Simulation summary

| compound | symmetry | case | functional | remark | result | observed |
|---|---|---|---|---|---|---|
| FeB-type TiSi | Pnma | Ag substituting for Ti, 1 in 16 | PBEsol | - | density of states within about 0.4 eV of the Fermi level 0.462 states/eV per atom | - |
| Ti<sub>2</sub>C | P-62m | - | MS-PBEl | - | density of states within about 0.4 eV of the Fermi level 0.651 states/eV per atom | - |
| Y<sub>3</sub>AuAl<sub>3</sub>Si<sub>2</sub> | P31m | V<sub>Al</sub><sup>×</sup> defect, 54 atoms per supercell | rev-vdW-DF2 | - | density of states within about 0.4 eV of the Fermi level 0.438 states/eV per atom | - |
| L12 AuCu3 | Pm-3m | Ca substituting for Cu, 1 in 24 | r2SCAN+SOC | - | density of states within about 0.4 eV of the Fermi level 0.296 states/eV per atom | - |
| ScAg<sub>2</sub>In | Fm-3m | Zn<sub>Ag</sub> defect, 1 in every 16 substituted | PBEsol | - | density of states within about 0.4 eV of the Fermi level 0.367 states/eV per atom | - |
| Lu<sub>4</sub>B<sub>3</sub>C<sub>4</sub> | P2/m | V<sub>Lu</sub><sup>×</sup> defect (11-fold site), 44 atoms per supercell | HSE06 | - | density of states within about 0.4 eV of the Fermi level 0.152 states/eV per atom | - |
| Rh<sub>4</sub>CuZnGa<sub>2</sub> | P4/mmm | Zn<sub>Rh</sub><sup>×</sup> defect, 32 atoms per supercell | HSE12 | - | density of states within about 0.4 eV of the Fermi level 0.263 states/eV per atom | - |
| TiNbMo<sub>2</sub> | P4/mmm | - | r²SCAN | - | density of states within about 0.4 eV of the Fermi level 1.149 states/eV per atom | - |
| TaSn3S7Se | P3m1 | neutral Se-on-Sn antisite (site 3 of 3), 36-atom cell | r2SCAN+D3(BJ)-ATM | - | density of states within about 0.4 eV of the Fermi level 0.192 states/eV per atom | - |
| Cu3SbSe4 | I-42m | - | SG4 | - | density of states within about 0.4 eV of the Fermi level 0.383 states/eV per atom | - |
| magnetite (Fe3O4) | Fd-3m | - | r²SCAN | - | density of states within about 0.4 eV of the Fermi level 0.478 states/eV per atom; spin polarisation near the Fermi level -99.90 %; largest spin moment on one atom 3.962 μB | ordered moment = 3.6 μB (single crystal, for Fe, 298 K, B (octahedral) site, possibly 1.2% Ti, room temperature uncertain) |
| CuAu<sub>23</sub>Si<sub>4</sub> | I4/mmm | - | r2SCAN+SOC | - | density of states within about 0.4 eV of the Fermi level 0.309 states/eV per atom | - |
| Ti<sub>5</sub>Ni<sub>4</sub>P<sub>4</sub> | P-1 | Pt<sub>Ni</sub> defect, 1 in every 8 substituted | PBEsol | doubtful: it relaxed to a cell whose proportions differ from the given one's by over 8% | density of states within about 0.4 eV of the Fermi level 0.666 states/eV per atom | - |
| MgNi<sub>2</sub>In | P4/mmm | Cu<sub>Mg</sub> defect, 1 in every 8 substituted | BEEF-vdW | - | density of states within about 0.4 eV of the Fermi level 0.574 states/eV per atom | - |
| Ti10CuSb5 | C2 | neutral Cu-on-Ti antisite (6-fold site), 32-atom cell | LDA | - | density of states within about 0.4 eV of the Fermi level 1.020 states/eV per atom | - |
| Cu<sub>6</sub>GaSn | P-6m2 | - | AM05 | - | density of states within about 0.4 eV of the Fermi level 0.287 states/eV per atom | - |